DFT results

[DFT (PBEsol)] Pb3Sn2SSe4 [R3m, No. 160], (11-20) slab, 4.2 Å film: theoretical band gap = 1.28 eV